DFT results

When the gas-phase ion-pair formation e⁻ + SiH3(dmae) → SiH2(dmae)⁺ + H⁻ + e⁻ (dmae: 2-dimethylaminoethoxo) is calculated with CCSD(T)//ωB97X-D3(BJ) (remark: not checked against measurements), the 0 K thermochemical limit for the reaction is 7.47 eV.
When polar orthorhombic (Pca21) HfO2 with Gd on 12.5% of the cation sites and compensating vacancies on 3.12% of the O sites (stress-free, one quasi-random Hf28Gd4O62 cell, single domain, axis 1 the long one and 3 along the polarization as counted from fluorite) is calculated with r2SCAN (remark: not checked against measurements), the piezoelectric charge constant d33 is -1.0 pm/V, the piezoelectric charge constant d31 is -0.4 pm/V, the piezoelectric charge constant d32 is -2.4 pm/V, the piezoelectric charge constant d15 is 1.3 pm/V, the piezoelectric charge constant d24 is 8.0 pm/V and the d33,f (clamped film, along c) is -1.91 pm/V.
When monoclinic (P21/c) Hf0.5Zr0.5O2 with Sc on 6.25% of the cation sites and W on 3.12% of the cation sites (stress-free, one quasi-random Zr15Hf14Sc2WO64 cell) is calculated with r²SCAN+rVV10 (remark: not checked against measurements), the mean optical dielectric constant is 4.81.
We ran PBEsol on r²SCAN geometries on Nb_i in amorphous Ti42C17N41 (seeded in the largest open-volume sites and relaxed, site-averaged) (remark: the same calculation in r2SCAN missed its lab check; a learned potential made the glass; single hops understate the barrier to diffusion) and found that its lowest barrier for a single hop is 1.53 eV and its insertion energy at the transition state of the easiest hop, with respect to bulk Nb is -0.02 eV.
When interstitial Ru in wurtzite InN in P63mc is calculated with DD-RSH-CAM + a hydrogenic model with r²SCAN's band mass (remark: an unsure finite-size correction; a lower state may be missing; less sure for a partly filled d or f shell; this method missed its lab check), the (+2/+1) double donor level above the valence band is 0.66 eV, the (+2/+1) double donor level below the conduction band is 0.02 eV, the (+1/0) donor level above the valence band is 0.68 eV and the (+1/0) donor level below the conduction band is 0.00 eV.
We ran RPBE on r²SCAN+rVV10 geometries on one Li atom on free-standing monolayer 1H-WSe2 with two Se vacancies, one in each face and as close as they can be (remark: not checked against measurements; the path crosses beside the opening) and found that its through-plane migration barrier across the sheet from the landing site is 3.47 eV.
When Hf0.5Zr0.5O2 in the polar orthorhombic Pca2_1 structure with Al replacing 3.12% and Ga replacing 3.12% of the cations, charge-balanced by vacancies on 1.56% of the O sites (cell and ions relaxed to zero stress, single Hf15Zr15AlGaO63 SQS cell, single-domain state, 1 along the long axis, 3 along P measured from the fluorite phase) is calculated with r2SCAN (remark: not checked against measurements), the elastic modulus C11 is 312 GPa, the elastic modulus C22 is 385 GPa, the elastic modulus C33 is 395 GPa, the elastic modulus C23 is 131 GPa, the elastic modulus C13 is 94 GPa and the elastic modulus C12 is 121 GPa.
When Sb on P's site in zinc-blende GaP in F-43m (neutral, 1e20 defects/cm³) is calculated with r²SCAN + T-matrix and Boltzmann transport (remark: this method missed its lab check), the defect contribution to the mean phonon scattering rate at 0.5 THz is 0.017 ns⁻¹, the defect contribution to the mean phonon scattering rate at 1 THz is 0.37 ns⁻¹, the defect contribution to the mean phonon scattering rate at 1.5 THz is 3.4 ns⁻¹, the defect contribution to the mean phonon scattering rate at 2 THz is 47 ns⁻¹ and the defect contribution to the mean phonon scattering rate at 3 THz is 52 ns⁻¹.
When anion dissociation (S(O)H⁻ → SO + H⁻, gas phase) is calculated with ωB97M-V//ωB97X-D3(BJ) (remark: not checked against measurements), the energy of dissociation at 0 K is 2.96 eV.
We ran r²SCAN+rVV10 on a 2-atom Ti cluster on bare β-Si3N4(0001) (lowest form found, including any reaction with the surface) (remark: it reacts with the surface, and a lower structure may well be missing; the surface is metastable, as it has a lower form) and found that its shortest Ti-Ti bond length in the cluster is 3.48 Å, its nearest-neighbour distance to surface N is 2.07 Å, its net Bader charge of the cluster is 2.91 e, its Hirshfeld net spin population N↑ − N↓ of the cluster is 2.8 μB and its adhesion energy relative to the free cluster frozen in its supported geometry (positive = bound) is 11.54 eV.
When the gas-phase reaction [AlMe2(OiPr)]2 → 2 AlMe2(OiPr) is calculated with r²SCAN-D4//PBE0-D3(BJ) (remark: not checked against measurements), the enthalpy of dissociation at 298 K is 254.2 kJ/mol.
When migration of the Cu interstitial in monoclinic hafnium(IV) oxide in P21/c, No. 14 (path: the lowest for long-range travel within one plane, charge +1) is calculated with r2SCAN (remark: not checked against measurements), the migration barrier at a hydrostatic volumetric strain of -1.5% is 1.989 eV, the migration barrier at a hydrostatic volumetric strain of +1.5% is 1.733 eV, the diffusion barrier at -2% equibiaxial strain in the (001) plane is 2.099 eV, the diffusion barrier at +2% equibiaxial strain in the (001) plane is 1.627 eV, the hopping barrier at ε = -1% under uniaxial stress σ ∥ [100] is 1.898 eV and the hopping barrier at ε = +1% under uniaxial stress σ ∥ [100] is 1.825 eV.
We ran rev-vdW-DF2 on free-standing 2H-WSe2 monolayer with Pb at the Se site (remark: such values missed their lab check) and found that its (+1/0) donor level above the valence band is 0.15 eV, its (+1/0) donor level below the conduction band is 1.45 eV, its position of the +1/0 defect transition level relative to E_vac is -5.17 eV, its (0/-1) acceptor level above the valence band is 1.10 eV, its (0/-1) acceptor level below the conduction band is 0.50 eV and its position of the 0/-1 defect transition level relative to E_vac is -4.21 eV.
When a junction of two C11b MoSi2(110) leads separated by 3 atomic planes of N-terminated NaCl-type TiN(111) (written from the bottom layer up, lattice-matched with 3:7:3 surface cells, strains up to 0.8%, close-packed rows misoriented by 19° at the lower interface and 19° at the upper) is calculated with RPBE (remark: the same calculation in r2SCAN missed its lab check; an idealized interface), the adhesive work between TiN and the MoSi2 above it is 2.23 J m-2.
We ran r²SCAN + Landauer transport on C substituting for Si at the (131) twin boundary in C54 TiSi2 (1.37 solute atoms per nm², with a the shortest axis and c the longest) (remark: this method missed its lab check on pure metals' clean boundaries; may not be converged) and found that its ΔRA relative to the clean boundary is -0.21 fΩ m², its area-normalized resistance is 1.73 fΩ m², its mean probability of electron backscattering at the interface is 51.9 % and its conductance per area from the Landauer formula is 0.3003 ×10¹⁵ S/m².
We ran LAK on r²SCAN geometries on a Ga atom (neighbours O at 1.82, 1.83, 1.86 and 1.92 Å; nearest metal In at 2.97 Å; 4.2 Å from the defect) at an O vacancy (charge +1; the missing O was bonded to 1 In, 1 Ga and 1 Zn; nearest metals In at 1.7 Å, Zn at 1.9 Å, Ga at 2.7 Å, Zn at 2.9 Å and Zn at 3.6 Å) in amorphous InGaZnO4 with a low mass density of 4.75 g cm⁻³ (remark: not checked against measurements; a learned potential made the glass; the isotropic part lacks core polarization; this form is never the stable one in HSE06) and found that its isotropic ⁶⁹Ga hyperfine interaction A_iso is 80.1 MHz, its smallest-magnitude principal component of the ⁶⁹Ga HFC tensor is 76.3 MHz, its ⁶⁹Ga hyperfine coupling Ayy (intermediate-magnitude principal value) is 76.7 MHz and its ⁶⁹Ga hyperfine coupling Azz (largest-magnitude principal value) is 87.3 MHz.
We ran DD-PBE0 on HSE06 geometries on an O-site vacancy in hafnium zirconate in Pc, No. 7 (polar orthorhombic phase, Hf and Zr in alternate (001) planes, charge -1, spin 1/2, on the O site with 2 Hf and 2 Zr at a mean 2.19 Å, about C1 symmetry, nucleus: Zr with 6 O at 2.10 to 2.26 Å, 3.33 Å from the atom with the most spin) and found that its Voronoi atomic spin population ρ is 0.201 electrons.
When gaseous Pb(OEt)4 is calculated with PBE0-D3(BJ), the d_min(Pb-O), central atom to ligand is 2.057 Å, the r_max(Pb–O), central atom to ligand is 2.070 Å, the IAO atomic charge at the Pb centre is 1.59 e and the Bader partial charge on the Pb centre is 2.03 e.
When the gas-phase dissociative electron attachment e⁻ + SnMe3(NH2) → SnMe2(NH2)⁻ + CH3 is calculated with B2GP-PLYP-D3(BJ)//ωB97X-D3(BJ) (remark: not checked against measurements), the 0 K thermochemical limit for the reaction is 1.17 eV.
We ran HSE06 ΔSCF on r²SCAN+rVV10 geometries on an O atom (bonded to C, and to Ge of the surface) of intact adsorbed acetic acid on bare Ge(100), with buckled dimers (p(2×2)) (coverage 0.78 per nm²) (remark: not checked against measurements; less sure, as electrons probably drifted into a level that the hole pulls down) and found that its O 1s core-level shift with respect to C-bound O in gaseous AcOH is -0.11 eV.
When the reaction CF2BrI(g) + e⁻ → CF2Br⁻(g) + I(g) is calculated with ωB97M-V//ωB97X-D3(BJ) (remark: not checked against measurements), the 0 K thermochemical limit for the reaction is -0.31 eV.
We ran HSE06 on substitutional Sn on the In site in zinc-blende indium monophosphide in F-43m, No. 216 (charge state +1) and found that its tin–phosphorus distance for the 4 closest phosphorus neighbors is 2.54 Å and its longitudinal force constant ΦL(Sn–P) for the 4 P atoms nearest to Sn is 6.2 eV/Å².
When N2H4* → NH2NH* + H* on Rh(111) precovered with 4.0 Cl/nm² (in-plane cell area 1.01 nm²) is calculated with r²SCAN+rVV10//rev-vdW-DF2 (remark: not checked against measurements; the slab's lower magnetic state isn't used), the reaction energy with each species adsorbed separately is 0.02 eV.
When SiGe (F-43m) with Bi on 3.12% of the Si sites (7.3×10²⁰ cm⁻³) (ordered alloy, periodic array of neutral dopants, at the undoped r2SCAN lattice, no spin-orbit coupling) is calculated with r2SCAN (remark: not checked against measurements; the mass is rough, as the band is strongly mixed), the doped-to-undoped band velocity ratio at the Fermi surface, corrected for supercell band folding is 0.94.
We ran HSE06 on a Si atom (bonded to 1 H at 1.47 Å and 3 O at 1.61 to 1.64 Å; 3.6 Å into the amorphous SiO2 from the interface) in a stack of SiO2 on (001) silicon (model 3) (remark: one small model of the interface) and found that its ground-state intrinsic atomic orbital (IAO) charge on the silicon atom is 1.59 e.
When the reaction H2* → 2 H* on Si-terminated hexagonal MoSi2(10-11) is calculated with rev-vdW-DF2, the breaking H–H bond length in the transition state is 0.98 Å, the ν‡ (magnitude of the imaginary frequency, fixed slab) is 968 cm^-1, the net atomic Bader charges summed over the adsorbate in the transition state is -0.35 e and the ΔZPE‡ (forward) is -0.02 eV.
When the gas-phase dissociation PtO → Pt + O is calculated with r²SCAN-D4//ωB97X-D3(BJ) (remark: not checked against measurements; includes a large, rough spin-orbit shift; a ground state's spin is unsure), the bond strength (BDE, 0 K) is 4.62 eV.
When the reaction BuSH → SBu* + H* (by S-H scission; BuSH = butanethiol) on pristine Si–Co–Si trilayer-terminated CoSi2(111) (A = 1.10 nm² per cell) is calculated with r²SCAN+rVV10 (remark: not checked against measurements), the ΔE_rxn (separated reactants → adsorbed products) is -2.44 eV.
When monoclinic (P21/c) Hf0.5Zr0.5O2 with Dy on 18.8% of the cation sites and compensating vacancies on 4.69% of the O sites (stress-free, one quasi-random Hf13Zr13Dy6O61 cell) is calculated with r²SCAN+rVV10, the average effective coordination number of Dy is 6.6, the average bond distance of Dy to its bonded neighbors is 2.289 Å, the average effective coordination number of Hf is 6.6, the average bond distance of Hf to its bonded neighbors is 2.126 Å, the average effective coordination number of Zr is 6.2 and the average bond distance of Zr to its bonded neighbors is 2.122 Å.
We ran ωB97M-V//r²SCAN+rVV10 on the reaction BCl3(g) → BCl2* + Cl* (dissociative adsorption; BCl2 goes to the Ge atom and Cl to the Si atom) at the two atoms of one dimer (bare Si and bare Ge) on otherwise hydrogen-terminated Si(001) 2x1 surface (A = 2.36 nm² per surface cell) (remark: not checked against measurements) and found that its E_ads before reaction (negative = bound) is -0.50 eV and its energy change on going from the separated reactants to the product is -2.26 eV.
When a Ge dangling bond (backed by three Ge) near the interface of GeO2 on Ge(001) (0.9 Å into the Ge from interface 1, total charge 0, reaction: Ge• + HF → Ge-F + H) is calculated with r2SCAN (remark: one path at one site in one model; a route with other bond changes is lower; may include a change elsewhere in the stack; the end is hardly a minimum; only H's modes are counted; not checked against measurements), the zero-point energy correction to the forward activation energy, with hydrogen is -0.253 eV, the ZPE(TS) − ZPE(initial state), D isotope is -0.179 eV, the ZPVE correction to the reverse reaction barrier with H is -0.009 eV, the ΔZPE of the reverse barrier with deuterium is -0.006 eV, the ΔZPE of reaction for H is -0.243 eV and the ΔZPE of reaction for D is -0.172 eV.
We ran r²SCAN+rVV10 on the polar Pca2₁ phase of Hf0.5Zr0.5O2 with 12.5 cat.% Ce (no applied stress, one SQS realization with cell contents Hf14Zr14Ce4O64) (remark: not checked against measurements) and found that its K_VRH is 215 GPa and its GH is 104 GPa.